DFT-HSE06 predicts that Cu2 Hg1 Se1 Sn1 Te3 in Cm, No. 8 has a computed energy band gap of 0.30 eV.
r2SCAN+U predicts that As2 Mg5 O10 in P-1, No. 2 has a density of 3.54 g/cm^3.
DFT-r2SCAN predicts that Ba8 K1 Pt4 in C2/m, No. 12 has a shear modulus of elasticity of 7 GPa and a Young's modulus of 17 GPa.
r2SCAN+U gives Cu1 O4 Tm2 in P21/c, No. 14 a cell volume per atom of 11.9 Å^3/atom.
DFT-r2SCAN predicts that Al2 Fe5 Ga1 in I4/mmm, No. 139 (spin-paired calculation) has a formation enthalpy of 0.24 eV/atom.
the Bethe-Salpeter equation for an X-ray absorption spectrum (on r2SCAN's bands) predicts that BaSrZr2O6 in I4mm (remark: at one of O's 2 sites) has a BSE absorption cross-section at the first O K-edge peak of 2.17 Mb.
r2SCAN+DMFT at 600 K with no U on the anions predicts that O10 P2 Sr1 V2 in Fdd2, No. 43 has a photon energy at α = 5 × 10⁴ cm⁻¹ for an insulator in DMFT of 3.7 eV, a solar absorptance αs of a 200 nm thick film (DMFT) of 7.6 %, an optical absorption coefficient α at λ = 633 nm (DMFT) of 0.5 per μm, a DMFT-calculated reflectivity R at λ = 633 nm of 11 % and a paramagnetic band gap in the DMFT optical calculation of 1.2 eV.
DFT-r2SCAN gives Ag3 Se1 Te1 in R32, No. 155 a formation enthalpy of -0.07 eV/atom.